[HSE] Ga–Ge–Te–S glass (11 at.% Ga, 8 at.% Ge, 58.3 at.% Te and 22.7 at.% S) (remark: a learned potential made the glass): calculated gap without tail states = 1.46 eV
[r²SCAN+D3] Ga–Ge–S glass (11 at.% Ga, 8 at.% Ge and 81 at.% S) (remark: a learned potential made the glass): calculated gap without tail states = 1.52 eV
[r²SCAN+D3] As–Se glass (18 at.% As and 82 at.% Se) (remark: a learned potential made the glass): calculated gap without tail states = 1.62 eV
[r²SCAN+D3] amorphous As17Si11.5Se71.5 (remark: a learned potential made the glass): calculated gap without tail states = 1.84 eV
[HSE] Si–As–Sb–Te glass (11.5 at.% Si, 24 at.% As, 23 at.% Sb and 41.5 at.% Te) (remark: a learned potential made the glass): calculated gap without tail states = 1.33 eV
[HSE] GeSe glass (atomic ratio Ge:Se = 40:60) (remark: a learned potential made the glass): calculated gap without tail states = 2.09 eV
[HSE] Ge–As–Se–S glass (6 at.% Ge, 17 at.% As, 64.7 at.% Se and 12.3 at.% S) (remark: a learned potential made the glass): calculated gap without tail states = 2.39 eV
[HSE] amorphous Ge40Si11Se32.8Te16.2 (remark: a learned potential made the glass): calculated gap without tail states = 1.76 eV
[HSE] amorphous Ge24Se56.2S19.8 (remark: a learned potential made the glass): calculated gap without tail states = 2.50 eV
[r²SCAN+D3] Ge–As–Sb–Te–Se glass (18 at.% Ge, 27 at.% As, 10 at.% Sb, 36.9 at.% Te and 8.1 at.% Se) (remark: a learned potential made the glass): calculated gap without tail states = 1.11 eV
[r²SCAN+D3] Ge–Sb–Te–Se glass (29 at.% Ge, 12 at.% Sb, 34.2 at.% Te and 24.8 at.% Se) (remark: a learned potential made the glass): calculated gap without tail states = 1.12 eV
[HSE] Ga–Ge–Si–Te glass (15 at.% Ga, 7 at.% Ge, 9 at.% Si and 69 at.% Te) (remark: a learned potential made the glass): calculated gap without tail states = 1.30 eV